DFT results

C11H10N4 (space group P-1) / r2SCAN+rVV10 / volume 8.9 Å³/atom
KPuSn2Cl8 (potassium plutonium tin chloride) (space group P-1) / r2SCAN+rVV10 / volume 30.4 Å³/atom
Hg2PuO5 (mercury plutonium oxide) (space group C2/c) / DFT-r2SCAN / volume 15.7 Å³/atom
Sr4AlIrO8 (strontium aluminum iridium oxide) (space group P21/c) / DFT-r2SCAN / volume 14.2 Å³/atom
Sr-La-In compound SrLaIn (space group P3m1) / DFT-r2SCAN / volume 35.5 Å³/atom
Al2Sn2Se5 (space group C2/m) / r2SCAN+rVV10 / volume 29.1 Å³/atom
Hf-Zr-Ni compound Hf3ZrNi2 (space group Fmm2) / DFT-r2SCAN / volume 17.9 Å³/atom
AlCrMoO6 (aluminum chromium molybdenum oxide) (space group P42nm) / r2SCAN+U / volume 9.9 Å³/atom
La-Pd-Au-Sn compound La2Pd3AuSn2 (space group P3m1) / DFT-r2SCAN / volume 22.6 Å³/atom
Rb3CeU2Se6 (rubidium cerium uranium selenide) (space group C2/m) / r2SCAN+rVV10 / volume 32.4 Å³/atom
RaTe2O6 (space group Cmcm) / DFT-r2SCAN / volume 15.2 Å³/atom
Au-Zn-In compound Au5Zn4In (space group P4/mmm) / DFT-r2SCAN / volume 16.5 Å³/atom